Within DFT-r2SCAN, TiSe2 (Pbcn) (on the lattice of PbSe2) is found to have a threshold energy for strong absorption (10 per micrometer) of 1.091 eV, a 589 nm reflectivity of 38.16 %, a real part of the complex refractive index at 589 nm of 2.991, a real part of the complex refractive index at 193 nm of 1.134 and an extinction coefficient κ (λ = 193 nm) of 0.794. Experiment gives unstrained TiSe2 (P-3m1) a refractive index of 5.92.